Formula & Case & Functional & Remark & Binding energy (positive if bound) relative to interstitial H 5.1 Å into the amorphous SiO2 (Fermi level at the VBM of monolayer MoS2) [eV] & Binding energy (positive if bound) relative to interstitial H 5.1 Å into the amorphous SiO2 (Fermi level at the CBM of monolayer MoS2) [eV] \\
\hline
an O vacancy with added H near the interface of amorphous SiO2 on monolayer MoS2 & 1.8 Å into the amorphous SiO2 from interface 1 & r2SCAN+rVV10 & one site in one model; includes a wider rearrangement of the stack; not checked against measurements & 0.86 & 1.44 \\